DFT results

According to r²SCAN, Cs2Tl2PtO6 (C2/m) has a mean Bader basin volume V_Bader of Cs of 31.1 Å3, a mean Bader basin volume V_Bader of Tl of 17.6 Å3, a mean Bader basin volume V_Bader of Pt of 12.8 Å3 and a mean Bader basin volume V_Bader of O of 14.1 Å3.

According to r²SCAN, ZrTi2Sn (Cmcm, no. 63) has a maximum spin moment within an atomic sphere of 0.41 Bohr magnetons.

According to r²SCAN, NaSr2TcH6 (Fm-3m) has a H NQR frequency ν_NQR (highest line) of 0.052 MHz.

According to r²SCAN, Ba6GaSi2 (Immm, no. 71) has a Ba-5d N(E_F) per eV per Ba atom of 0.17, a Ga-4s N(E_F) per eV per Ga atom of 0.006, a Ga-4p N(E_F) per eV per Ga atom of 0.63 and a Si-3p N(E_F) per eV per Si atom of 0.19.

According to r²SCAN, TaNb (P21/m) has a mean atomic volume of 18.0 Å³ per atom.

According to r²SCAN, SrIr4Sn6 (I-42m) has a principal EFG component V_zz at the Sr site of 9.68 ×10²¹ V/m², an EFG asymmetry parameter η at the Sr site of 0.00, an absolute value of the nuclear quadrupole coupling constant of strontium of 71.4 MHz and a Sr NQR frequency ν_NQR (highest line) of 11.9 MHz.

At the r²SCAN level, Zr3CoIr2Ga2Al (Amm2, no. 38) shows an electronic density of states at the Fermi level N(E_F) of 0.47 per eV per atom.

According to r²SCAN, LaNiN (P42/mmc, no. 131) has a number of 5d electrons per lanthanum atom in filled states of 1.8, a mean energy of the filled lanthanum 5d states measured from the Fermi level of -2.99 eV, a number of 4f electrons per lanthanum atom in filled states of 0.2, a mean energy of the filled lanthanum 4f states measured from the Fermi level of -2.32 eV, a number of 3d electrons per nickel atom in filled states of 8.7 and a mean energy of the filled nickel 3d states measured from the Fermi level of -2.03 eV.